Simulation summary

Task: estimate the ωB97X-D3(BJ) result for the entrance-channel complex of the gas-phase MoO2Br2 + NH3 → Mo(NH2O)(OH)Br2 addition (2S+1 = 1).
Answer: r(H–N) of the scissile bond 1.02 angstrom, Mayer bond index of the H-N bond that the reaction cleaves 0.96, r_H–O (bond formed during the reaction) 2.81 angstrom, H-O MBO (bond formed on reaction) 0.00, r_N–O (bond formed during the reaction) 2.69 angstrom and N-O MBO (bond formed on reaction) 0.00

Task: estimate the rev-vdW-DF2 result for an ordered monolayer of the thiol C2H6S (R-SH → RS* + ½ H2, R = ethyl) on bare Cu(100) surface (molecules packed at 5.26 per nm², 2 to a cell) (remark: not checked against measurements; without the metal adatoms that real thiolates bind).
Answer: average reaction energy per adsorbate (uncoated surface and gas as reference, negative = favourable) -1.50 eV and grafting energy per unit area from the vapour onto the ungrafted surface (negative = favourable) -7.9 eV/nm²

Q: What does optB88-vdW//rev-vdW-DF2 give for the reaction CCHCHC* → CHCHC* + C* on Al-terminated γ-TiAl(110) (remark: not checked against measurements)?
A: The ΔE of reaction with adsorbates at infinite separation is 0.46 eV.

Task: estimate the r2SCAN + T-matrix and Boltzmann transport result for F substituting for C in 4H-SiC (4H, hexagonal carbon site, +3 charge state, defect density 1e20 cm⁻³, electron-phonon scattering neglected) (remark: this method missed its lab check on dopants that give free carriers; the defect's scattering is probably a little low; rough, as a distortion around the defect is nearly unstable).
Answer: ⟨τph-def⁻¹⟩ at 2 THz (IFC perturbation only) 0.75 ns⁻¹, ⟨τph-def⁻¹⟩ at 3 THz (IFC perturbation only) 7.8 ns⁻¹, ⟨τph-def⁻¹⟩ at 4 THz (IFC perturbation only) 230 ns⁻¹, ⟨τph-def⁻¹⟩ at 6 THz (IFC perturbation only) 82 ns⁻¹, ⟨τph-def⁻¹⟩ at 8 THz (IFC perturbation only) 66 ns⁻¹ and ⟨τph-def⁻¹⟩ at 12 THz (IFC perturbation only) 72 ns⁻¹

Task: estimate the r2SCAN + Landauer transport result for the MnP-type NiSi(010) / 4 atomic planes of hcp Ti(0001) / bcc W(110) junction (lowest layer named first, shared in-plane supercell holding 3:12:13 surface cells, peak strain 2.9%, angle between close-packed rows across the lower interface 13°, across the upper 0°) (remark: this method missed its lab check on sharp joins of pure metals; an idealized interface).
Answer: RA_↑ 9.78 fΩ m² and RA_↓ 9.40 fΩ m²

Task: estimate the HSE result for an O vacancy near the interface of HfO2 on SiO2 on Si(001) (2.7 Å into the amorphous SiO2 from interface 2, the first interface of SiO2 with HfO2, at a site bonded to 2 Si) (remark: one site in one model).
Answer: total spin magnetisation in charge state +2 0.00 Bohr magnetons and nearest Si–Si spacing across the vacancy for q = +2 4.65 angstrom

Q: What does r2SCAN+rVV10 give for the reaction H2(g) + Cl* → H* + HCl(g) (exchange with a surface group; the two bonds swap partners) at a surface Ge atom on chlorine-terminated Ge(110) surface (slab model with a 1.36 nm² lateral cell) (remark: includes the strain of a crowded layer)?
A: The bond distance of the new H-Ge bond in the product state is 1.52 angstrom.

Task: estimate the r2SCAN on r2SCAN+rVV10 geometries result for a surface Ru atom (bonded to 9 Ru, and to Cl of the adsorbate; level with the adsorbate-free surface's top heavy atom; one of 9 alike) beside the adsorbed product of the step MoCl5 → MoCl4* + Cl* on clean Ru(0001) surface (coverage 0.99 × 10¹⁴ cm⁻²) (remark: the product may have lower forms).
Answer: ground-state QTAIM charge of Ru 0.09 e, Bader atomic charge q(Ru) in the core-hole final state, hole charge counted -0.20 e and max–min spread in initial-state Ru 3d5/2 chemical shifts among like atoms 0.17 eV

Q: What does HSE06 on r2SCAN geometries give for an O atom (bonded to 3 In at 2.05 to 2.21 Å) in amorphous In-Ga-Zn oxide (In:Ga:Zn = 2:3:1) (defect-free, quenched sample 1) (remark: such values missed their lab check; a learned potential made the glass)?
A: The oxygen-17 quadrupolar coupling C_Q is 5.78 MHz.

Task: estimate the ωB97X-D3(BJ) result for gaseous WH2Cl (name: chlorodihydridotungsten).
Answer: net Hirshfeld charge on the W atom 0.39 e, Hirshfeld net atomic charge on each hydrogen -0.11 e, net Hirshfeld charge on the Cl atom -0.16 e, Hirshfeld spin density on W 2.83, Hirshfeld spin density on each hydrogen atom 0.03 and Hirshfeld spin density on Cl 0.11

Q: What does harmonic transition-state theory on optB88-vdW//rev-vdW-DF2 give for SiBr2Cl2(ads) → SiBr2Cl(ads) + Cl(ads) on hexagonal MoSi2(10-11) (Si termination) (remark: the same calculation in rev-vdW-DF2 missed its lab check on barriers)?
A: The log10 of the rate constant of the forward reaction in s⁻¹ at 200 °C is 4.0, the log10 of the rate constant of the forward reaction in s⁻¹ at 300 °C is 5.5, the log10 of the rate constant of the forward reaction in s⁻¹ at 400 °C is 6.5 and the log10 of the reactive uptake coefficient per gas-surface collision at T = 300 °C is -6.5.

Task: estimate the B2GP-PLYP-D3(BJ)//ωB97X-D3(BJ) result for the gas-phase dissociation ZrCl3(NHtBu) → ZrCl3 + NHtBu (remark: not checked against measurements).
Answer: energy required to break the bond at T = 0 K 4.30 eV